DFT results

| Compound | Space group | System | Method | Result |
|---|---|---|---|---|
| Ba2CaCu2HgO6 | P4/mmm | (103) surface, ending in half a plane of CaHg over CuO | r²SCAN | outward displacement of the outermost Ca atoms relative to the slab centre -0.26 Å; outward displacement of the outermost Hg atoms relative to the slab centre -0.29 Å |
| Pt2Al | Pnma | (210) surface, ending in PtAl over Pt | r²SCAN | outward displacement of the outermost Al atoms relative to the slab centre -0.06 Å; outward displacement of the outermost Pt atoms relative to the slab centre -0.11 Å |
| monoclinic Fe2O2(TeO3) | P2_1/c | (10-1) face, outermost layer O, subsurface O and Fe | r2SCAN+U | surface energy per unit area 1.0 J m⁻² |
| tetragonal PZT 25/75 | I4mm | neutral Zr monovacancy, zirconium chemical potential at its upper limit | r²SCAN | formation energy of the unrelaxed defect 17.40 eV; change in total magnetization 2 μB |